Calculated properties

Q: What does harmonic transition-state theory on r²SCAN+rVV10//rev-vdW-DF2 give for scission of surface-bound Al(CH3)2 into surface-bound Al(CH3) and CH3 on Ru(10-11) (remark: the same calculation in rev-vdW-DF2 missed its lab check on barriers)?
A: The base-10 logarithm of the forward reaction rate constant in s⁻¹ at 200 °C is 12.2, the base-10 logarithm of the forward reaction rate constant in s⁻¹ at 300 °C is 12.3, the base-10 logarithm of the forward reaction rate constant in s⁻¹ at 400 °C is 12.3 and the log₁₀(k_−1/s⁻¹), reverse step, per site with θ = 1 for each reacting adsorbate, T = 300 °C is 3.7.

Task: estimate the harmonic transition-state theory on rev-vdW-DF2 result for the loss of one H atom from adsorbed CCHCHCHC to the Cu(111) surface, leaving CCHCHCC* and H* (remark: this method missed its lab check on barriers; a much lower path may exist).
Answer: base-10 logarithm of the forward reaction rate constant in s⁻¹ at 200 °C -3.5, base-10 logarithm of the forward reaction rate constant in s⁻¹ at 300 °C -0.5, base-10 logarithm of the forward reaction rate constant in s⁻¹ at 400 °C 1.6 and log₁₀(k_−1/s⁻¹), reverse step, per site with θ = 1 for each reacting adsorbate, T = 300 °C 3.6